{"formula": "rhombohedral arsenic", "case": "+2.4% strain along the [1-100] axis, no transverse cell relaxation", "xc": "PBE+D4", "strain-induced change in total energy [meV per atom]": 6.036, "longitudinal stress in uniaxial tension (+) or compression (−) [GPa]": 3.687}
{"formula": "Ag9AuIn2", "sg": "P4/mmm, No. 123", "case": "biaxially strained by +1.2% in the (100) plane", "xc": "MACE-MPA-0 (machine-learned potential)", "strain-induced change in total energy [meV per atom]": 0.890, "average in-plane normal stress (+ tensile, − compressive) [GPa]": 0.607}